## Mg₂MoN₃ (space group C2/c)
SevenNet-l3i5 (machine-learned potential) results
isotropic shear modulus μ (Hill approximation): 44.34 GPa
Hill-averaged Young's modulus: 118.5 GPa
Poisson's ratio from the Hill-averaged bulk and shear moduli: 0.336
polycrystalline P-wave velocity: 6.457 km/s
transverse elastic wave velocity in the polycrystal: 3.209 km/s
θD^el: 468.4 K

## TaW₆Ti (space group P4/mmm)
PET-OMat-S (machine-learned potential) results
isotropic shear modulus μ (Hill approximation): 87.73 GPa
Hill-averaged Young's modulus: 236.2 GPa
elastic stiffness c11: 373.0 GPa
elastic stiffness c12: 201.1 GPa
elastic stiffness c13: 194.3 GPa
elastic stiffness c33: 382.5 GPa

## FeZn₁₂ (space group Im3̄)
PET-OMat-S (machine-learned potential) results
isotropic shear modulus μ (Hill approximation): 13.73 GPa
Hill-averaged Young's modulus: 38.71 GPa
elastic stiffness c11: 79.57 GPa
elastic stiffness c12: 67.81 GPa
elastic stiffness c44: 23.93 GPa
Poisson's ratio from the Hill-averaged bulk and shear moduli: 0.410

## RhCo₃Ni₂Ga₆ (space group I4/mmm), fixed RhCo₃Ni₂Al₆ cell
MACE-MPA-0 (machine-learned potential) results
isotropic shear modulus μ (Hill approximation): 59.77 GPa
Hill-averaged Young's modulus: 163.2 GPa
elastic stiffness c11: 310.8 GPa
elastic stiffness c12: 118.7 GPa
elastic stiffness c13: 182.3 GPa
elastic stiffness c33: 234.0 GPa

## Li₂TeBr₆ (space group R3̄)
MACE-MPA-0+D3(BJ) (machine-learned potential) results
isotropic shear modulus μ (Hill approximation): 10.33 GPa
Hill-averaged Young's modulus: 26.04 GPa
elastic stiffness c11: 41.45 GPa
elastic stiffness c12: 11.06 GPa
elastic stiffness c13: 7.57 GPa
elastic stiffness c33: 30.35 GPa

## Ta₂NiSi₂ (space group P4/mbm)
PET-OMat-S (machine-learned potential) results
isotropic shear modulus μ (Hill approximation): 91.81 GPa
Hill-averaged Young's modulus: 238.3 GPa
elastic stiffness c11: 276.9 GPa
elastic stiffness c12: 128.7 GPa
elastic stiffness c13: 175.0 GPa
elastic stiffness c33: 263.2 GPa

## PuZn2 (space group P6/mmm)
SevenNet-l3i5 (machine-learned potential) results
remark: doubtful: it relaxed to a cell whose proportions differ from the given one's by over 8%
isotropic shear modulus μ (Hill approximation): 37.88 GPa
Hill-averaged Young's modulus: 100.5 GPa
elastic stiffness c11: 130.0 GPa
elastic stiffness c12: 66.87 GPa
elastic stiffness c13: 77.45 GPa
elastic stiffness c33: 178.6 GPa

## Sc2Ir2Al (space group Immm)
PET-OMat-S (machine-learned potential) results
isotropic shear modulus μ (Hill approximation): 44.16 GPa
Hill-averaged Young's modulus: 119.8 GPa
Poisson's ratio from the Hill-averaged bulk and shear moduli: 0.357
polycrystalline P-wave velocity: 4.624 km/s
transverse elastic wave velocity in the polycrystal: 2.183 km/s
θD^el: 279.2 K

## NiCu₅Al₄ (space group P3m1)
SevenNet-l3i5 (machine-learned potential) results
isotropic shear modulus μ (Hill approximation): 37.95 GPa
Hill-averaged Young's modulus: 103.9 GPa
elastic stiffness c11: 197.9 GPa
elastic stiffness c12: 132.8 GPa
elastic stiffness c13: 93.33 GPa
elastic stiffness c33: 173.1 GPa

## Sc2Hf3N4 (space group P-3m1)
PET-OMat-S (machine-learned potential) results
isotropic shear modulus μ (Hill approximation): 124.1 GPa
Hill-averaged Young's modulus: 306.2 GPa
elastic stiffness c11: 377.3 GPa
elastic stiffness c12: 93.32 GPa
elastic stiffness c13: 103.6 GPa
elastic stiffness c33: 369.0 GPa

## VWAl (space group P3m1)
MACE-MPA-0 (machine-learned potential) results
isotropic shear modulus μ (Hill approximation): 77.41 GPa
Hill-averaged Young's modulus: 207.7 GPa
elastic stiffness c11: 347.5 GPa
elastic stiffness c12: 159.6 GPa
elastic stiffness c13: 141.9 GPa
elastic stiffness c33: 379.4 GPa

## CoIr₂Ge₄ (space group C2/m)
MACE-MPA-0 (machine-learned potential) results
isotropic shear modulus μ (Hill approximation): 63.16 GPa
Hill-averaged Young's modulus: 163.4 GPa
Poisson's ratio from the Hill-averaged bulk and shear moduli: 0.294
polycrystalline P-wave velocity: 4.424 km/s
transverse elastic wave velocity in the polycrystal: 2.390 km/s
θD^el: 316.9 K

## Ti₂Mn₂VNiAl₂ (space group P4̄m2)
PET-OMat-S (machine-learned potential) results
remark: doubtful: it relaxed to a cell whose proportions differ from the given one's by over 8%
isotropic shear modulus μ (Hill approximation): 62.34 GPa
Hill-averaged Young's modulus: 159.3 GPa
elastic stiffness c11: 202.1 GPa
elastic stiffness c12: 69.42 GPa
elastic stiffness c13: 101.8 GPa
elastic stiffness c33: 134.8 GPa

## Au₅InS₄ (space group P1̄)
PET-OMat-S (machine-learned potential) results
isotropic shear modulus μ (Hill approximation): 10.82 GPa
Hill-averaged Young's modulus: 29.27 GPa
Poisson's ratio from the Hill-averaged bulk and shear moduli: 0.353
polycrystalline P-wave velocity: 2.341 km/s
transverse elastic wave velocity in the polycrystal: 1.116 km/s
θD^el: 130.5 K

## AgTaNbSb₃ (space group I2₁2₁2₁)
PET-OMat-S (machine-learned potential) results
isotropic shear modulus μ (Hill approximation): 53.70 GPa
Hill-averaged Young's modulus: 138.8 GPa
Poisson's ratio from the Hill-averaged bulk and shear moduli: 0.293
polycrystalline P-wave velocity: 4.345 km/s
transverse elastic wave velocity in the polycrystal: 2.352 km/s
θD^el: 281.9 K

## RbPuCO₅ (space group P6₃/mmc)
DFT-PBEsol results
isotropic shear modulus μ (Hill approximation): 23.02 GPa
Hill-averaged Young's modulus: 55.76 GPa
elastic stiffness c11: 120.5 GPa
elastic stiffness c12: 43.71 GPa
elastic stiffness c13: 14.07 GPa
elastic stiffness c33: 19.88 GPa